Ca7Cd(O2)8 [P1], (011) surface by r²SCAN -> surface energy γ 0.70 J/m²
triclinic Pb5Zr5O14 [P1], (100) face by r2SCAN+U+rVV10 (remark: may be polar) -> surface energy γ 1.14 J/m²
tetragonal ordered Mg0.5Zn0.5S [I-42d], (101) face by r²SCAN -> surface energy γ 0.80 J/m²
MgZn15Be16Te32 [I-4m2], (100) surface by r²SCAN -> surface energy γ 0.36 J/m²
anti-CdI2-type tantalum hemicarbide, (10-10) face by r²SCAN -> surface energy γ 3.92 J/m²
alpha-LiMgP, (331) face by r²SCAN -> surface energy γ 0.82 J/m²
tetragonal LaPd2Al2 [P4/nmm], (201) face by r2SCAN+rVV10 -> surface energy γ 1.51 J/m²
monoclinic ordered ZnSnAs1.5P0.5 [C2], (30-1) face by r2SCAN+rVV10 -> surface energy γ 0.87 J/m²
hexagonal Zr5Sn4 [P6_3/mcm], (10-12) face by r²SCAN -> surface energy γ 1.47 J/m²
hexagonal Cu6AuGe [P-6m2], (30-31) face by r²SCAN -> surface energy γ 1.29 J/m²
monoclinic Hg2ZnTe3 [Cc], (010) face by r2SCAN+rVV10 -> surface energy γ 0.30 J/m²
rhombohedral LuBiO3 [R3c], (11-23) face by r²SCAN -> surface energy γ 1.02 J/m²
tetragonal HfNbGe [I4/mmm], (112) face by PBEsol -> surface energy γ 2.04 J/m²
monoclinic GaNb(PO4)2(SO4) [Cc], (100) face by r²SCAN (remark: may be polar) -> surface energy γ 0.92 J/m²
Cu8In7SbSe8S8 [C2], (100) surface by r²SCAN -> surface energy γ 0.40 J/m²
Cu16MgCd7Si8S32 [Cm], (010) surface by r²SCAN -> surface energy γ 0.62 J/m²
half-Heusler ScPdSb [F-43m], (210) face by r²SCAN -> surface energy γ 1.36 J/m²
tetragonal Lu2RhHg [P4/mmm], (102) face by r²SCAN -> surface energy γ 1.16 J/m²
Co5Al3 [Cmmm], (221) surface by PBEsol -> surface energy γ 2.35 J/m²
Ag18PdN6Se5O18 [P1], (100) surface by r²SCAN (remark: may be polar) -> surface energy γ 0.52 J/m²
orthorhombic Tb2Co2In [Cmmm], (041) face by r²SCAN -> surface energy γ 1.21 J/m²
orthorhombic Sr3P4 [Fdd2], (101) face by r2SCAN+rVV10 -> surface energy γ 0.78 J/m²
Sc2SnC MAX phase, (0001) face by r²SCAN -> surface energy γ 1.73 J/m²
tetragonal BiGa15Te8Se32 [I-4], (101) face by r²SCAN -> surface energy γ 0.28 J/m²